Calculated properties

PBE0-D3(BJ)//ωB97X-D3(BJ) run on gas-phase reaction Si(OCH3)3(CH2CH2CH3) + Si(OH)(CH3)(OSiH3)2 → Si(CH3)(OSiH3)2(OSi(OCH3)2(CH2CH2CH3)) + CH3OH, second reactant: a molecular model of a silanol beside a methyl; surface modeled: a low-k organosilicate (remark: not checked against measurements) finished: reaction enthalpy at 298 K = -39.4 kJ/mol
PBE0-D3(BJ)//ωB97X-D3(BJ) run on gas-phase reaction NH3 + cyclo[OSiH2OSiH2OSiH2OSiH2] → NH2SiH2OSiH2OSiH2OSiH2OH, second reactant: a molecular model of a siloxane ring of four Si; surface modeled: silica (remark: not checked against measurements) finished: reaction enthalpy at 298 K = 34.6 kJ/mol
PBE0-D3(BJ) run on gas-phase reaction Al(iPr-amd)Cl2 → Al(iPr-amd)Cl + Cl, iPr-amd: N,N'-diisopropylacetamidinate (remark: not checked against measurements) finished: reaction enthalpy at 298 K = 511.3 kJ/mol, reaction entropy at 298 K and 1 bar = 139 J/(mol K)
r²SCAN-D4//PBE0-D3(BJ) run on gas-phase reaction HfEt4 + HF → HfEt3F + C2H6 finished: reaction enthalpy at 298 K = -251.4 kJ/mol